Calculations on the step along [011] on the Al-ended (100) surface of RuAl (Pm-3m) (unreconstructed, one layer high, from the vicinal (5 -1 1) surface with terraces 10.5 Å wide, third lowest-energy edge termination in PBEsol at midway chemical potentials, whose least coordinated atom is Al with 7 neighbours, with 1 fewer Al atom per period than the crystal and its terraces would have) with PBEsol (remark: such dipoles came out smaller than the few measured ones) yield a step dipole per period along the edge (positive values lower the work function) of -0.895 D.

With LDA on rescaled PBEsol geometries, we obtain for the ledge along [011] on the (100)-oriented surface of cubic copper (Fm-3m, no. 225) (unreconstructed, one layer high, from the vicinal (3 -1 1) surface with terraces 3.8 Å wide) (remark: rough, as it depends on the slab's thickness; such dipoles came out smaller than the few measured ones) a step dipole per period along the edge (positive values lower the work function) of 0.031 D.

With r²SCAN+rVV10 on rescaled PBEsol geometries, we obtain for the step along [010] on the Al-ended (100) surface of NiAl (Pm-3m) (unreconstructed, one layer high, from the vicinal (201) surface with terraces 5.7 Å wide, lowest-energy edge termination in PBEsol at midway chemical potentials, whose least coordinated atom is Al with 8 neighbours, with 0.5 fewer Al atoms per period than the crystal and its terraces would have) (remark: such dipoles came out smaller than the few measured ones) a step dipole per period along the edge (positive values lower the work function) of -0.181 D.

Calculations on the step along [-12-10] on the (10-10) surface of Ru (P63/mmc) (unreconstructed, terrace ending in a close pair of planes, one layer high, from the vicinal (40-41) surface with terraces 16.9 Å wide, lowest-energy edge termination in PBEsol, whose least coordinated atom is Ru with 8 neighbours) with PBEsol (remark: such dipoles came out smaller than the few measured ones) yield a step dipole per period along the edge (positive values lower the work function) of -0.028 D.

Calculations on the close-packed step with a triangular microfacet (type B) between (111) terraces of cobalt disilicide (fluorite structure, unreconstructed, terrace ending in a whole Si-Co-Si layer, one layer high, from the vicinal (110) surface with terraces 4.3 Å wide, lowest-energy edge termination in PBEsol at midway chemical potentials, whose least coordinated atom is Co with 6 neighbours, stoichiometric) with r²SCAN+rVV10 on rescaled PBEsol geometries (remark: such dipoles came out smaller than the few measured ones) yield a step dipole per period along the edge (positive values lower the work function) of 0.127 D.

With r²SCAN+rVV10 on rescaled PBEsol geometries, we obtain for the ledge along [1-11] on the (110)-oriented surface of molybdenum disilicide (C11b structure, unreconstructed, one layer high, from the vicinal (2 1 -1) surface with terraces 5.9 Å wide, lowest-energy edge termination in PBEsol at midway chemical potentials, whose least coordinated atom is Si with 5 neighbours, stoichiometric) (remark: such dipoles came out smaller than the few measured ones) a step dipole per period along the edge (positive values lower the work function) of -0.298 D.

Calculations on the open [11-2] step on the (111) surface of nickel disilicide (fluorite structure, unreconstructed, terrace ending in a whole Si-Ni-Si layer, one layer high, from the vicinal (132) surface with terraces 7.6 Å wide, lowest-energy edge termination in PBEsol at midway chemical potentials, whose least coordinated atom is Si with 5 neighbours, stoichiometric) with PBEsol (remark: such dipoles came out smaller than the few measured ones) yield a step dipole per period along the edge (positive values lower the work function) of -0.359 D.

With PBEsol, we obtain for the step along [011] on the (100) surface of TiN (Fm-3m) (unreconstructed, one layer high, from the vicinal (3 -1 1) surface with terraces 4.5 Å wide, second lowest-energy edge termination in PBEsol at midway chemical potentials, whose least coordinated atom is Ti with 3 neighbours, with 0.5 fewer N atoms per period than the crystal and its terraces would have) (remark: such dipoles came out smaller than the few measured ones) a step dipole per period along the edge (positive values lower the work function) of -0.149 D.